With r2SCAN+D3(BJ), we obtain for VMoSe3Te (Cm) a calculated band gap of 0.00 eV.
Calculations on Nb2Co2SiGe (P-4m2) (+1.2% strain applied along the [001] axis) with HSE yield a unit-cell edge length a of 3.947 Å, a unit-cell parameter c of 5.667 Å, a ρ_calc of 7.604 g/cm3, a ⟨dNN⟩ of 2.424 Å, a shortest center-to-vertex distance in the Co coordination polyhedron of 2.414 Å and a distance from cobalt to the furthest atom in its first coordination sphere of 2.446 Å.
With GGA-PBEsol, we obtain for Hg2Zn3S2Se3 (Imm2) a lowest ω_opt(Γ) (< 0 if imaginary) of 11.51 1/cm.
Calculations on Cu2Tl2SiGeSe8 (C2) (on the lattice of Cu2In2SiGeSe8) with r²SCAN yield a calculated Eg (direct) of 0.620 eV.
With MACE-MPA-0 (machine-learned potential), we obtain for Ba4SiGe3 (Cm) (+1.6% strain applied along the [010] axis) an E_strain of 1.114 meV atom⁻¹ and a uniaxial stress (+ tensile, − compressive) of 0.660 GPa.
Calculations on SrCaAgMg (Cm) with HSE yield a DOS within ~0.4 eV of EF of 0.622 states/eV per atom.
With DFT-LDA, we obtain for HfV6P4 (P-6m2) (in the HfCr6P4 lattice) a calculated band gap of 0.00 eV.
Calculations on TaPdNi2 (P4/mmm) (in the TaFeNi2 lattice) with HSE yield a DOS within ~0.2 eV of EF of 0.585 states/eV per atom, a spin polarization near EF of 70.96 % and a maximum local spin moment of 0.299 μ_B.
Calculations on In4AlAs5 (Cm) (+1.5% biaxial strain in the (100) plane) with GGA-PBEsol yield an E_strain of 3.968 meV atom⁻¹ and an average in-plane normal stress (+ tensile, − compressive) of 1.562 GPa.
With WC, we obtain for Nb3Au2 (I4/mmm) a DOS within ~0.2 eV of EF of 0.695 states/eV per atom.
Calculations on Ir3TiAl4 (P2/m) with GGA-PBEsol (remark: doubtful: it relaxed to a cell whose proportions differ from the given one's by over 8%) yield a spectral reflectance at 589 nm of 55.98 %, a refractive index at 589 nm of 3.517, a k at 589 nm of 3.399, a refractive index at 193 nm of 2.054 and a k at 193 nm of 1.996.
Calculations on CuAl3In2Se8 (P-4) with GGA-PBEsol yield a formation enthalpy of -0.64 eV per atom.
Calculations on Ni2CoAl3 (Cmmm) (on the lattice of Ru2CoAl3) with GGA-PBEsol yield a DOS within ~0.2 eV of EF of 0.596 states/eV per atom, a spin polarization near EF of -9.25 % and a maximum local spin moment of 0.477 μ_B.
Calculations on Ti2Ru7 (Fmmm) (on the lattice of Ti2Co7) with GGA-PBEsol yield a calculated band gap of 0.00 eV.
Calculations on Ca2TeF2 (P-3m1) ((11-20) plane strained biaxially by -1%) with r²SCAN yield an E_strain of 1.375 meV atom⁻¹ and an average in-plane normal stress (+ tensile, − compressive) of -1.067 GPa.
Calculations on Ni4Sn3Sb (Cm) with SevenNet-l3i5 (machine-learned potential) yield an atomic volume of 17.4 Å³/atom.
With r2SCAN-L, we obtain for Au2HgSiSSe3 (Cm) an electron band mass of 0.41 m_e.
With GGA-PBEsol, we obtain for MgGeS2 (P4/mmm) a C44 of 36.31 GPa, a Poisson's ratio (Hill) of 0.226, a polycrystalline longitudinal elastic wave velocity vl of 6.223 km s⁻¹, a vt (polycrystal) of 3.702 km s⁻¹ and a θD from elastic constants of 463.5 K.
With r²SCAN, we obtain for W3NbSi8 (Cmmm) a ρ_calc of 8.782 g/cm3, a ⟨dNN⟩ of 2.617 Å, a unit-cell edge length a of 6.448 Å, a b of 15.80 Å, a unit-cell parameter c of 3.227 Å and an average Nb-site bond length (10 nearest neighbors) of 2.649 Å.
With r²SCAN, we obtain for InGa3NAs3 (P3m1) a DOS within ~0.2 eV of EF of 0.098 states/eV per atom.
With GGA-PBEsol, we obtain for Li2Lu2Pd2SnSi (R3m) (in the Li2Lu2Pd2SiGe lattice) a B0 of 130 GPa.
Calculations on Fe3CoNi8 (C2/m) with MACE-MPA-0 (machine-learned potential) yield a formation enthalpy of -0.08 eV per atom.
With r2SCAN+D3(BJ), we obtain for C12H16Cl2AuN4O2 (P-1) (-0.8% biaxial strain in the (001) plane) an atomic volume of 9.9 Å³/atom.
With MS0, we obtain for Nb3Co4Al (P4/mmm) a formation enthalpy of -0.29 eV per atom.
Calculations on Zn2GeSnAs4 (I-42m) with GGA-PBEsol yield a formation enthalpy of -0.13 eV per atom.
Calculations on Fe3Co3Pd2 (P4mm) (at 3 GPa) with PBEsol+DMFT yield a largest persistent d-electron local moment in the paramagnet of 2.586 μ_B and a maximum instantaneous local moment of a d shell of 2.801 μ_B.
Calculations on FeAl4 (I4/m) with r²SCAN yield a DOS within ~0.2 eV of EF of 0.450 states/eV per atom.
With optB88-vdW, we obtain for Sr2Ti2Sb2OF2 (I4/mmm) ((001) plane strained biaxially by +1%) an atomic volume of 20.2 Å³/atom.
Calculations on EuCuSCl (P4/nmm) with GGA-PBEsol yield a formation enthalpy of -1.39 eV per atom.
With r2SCAN+D3(BJ), we obtain for C2H18CdN2O12S2 (P-1) (1.5 GPa) an electron band mass of 0.86 m_e.
With GGA-PBEsol, we obtain for LaAg2Ga2 (I4/mmm) a formation enthalpy of -0.45 eV per atom.
With r²SCAN, we obtain for Ca2ScAuS6 (Fm-3m) (in the Ba2ScAuS6 lattice) a ⟨dNN⟩ of 2.637 Å and an average Ca-site bond length (12 nearest neighbors) of 3.485 Å.